First-principles data

Compound; Space group; Case; Method; Result
LiGaMn2O6; R3; collinear AFM, moments changing sign from one (0001) plane to the next; SCAN; theoretical band gap 1.82 eV
HfMnCoPt; Pmmm; +1% biaxial strain in the (001) plane, other dimensions held; optB86b-vdW; magnetic moment 0.95 μB/atom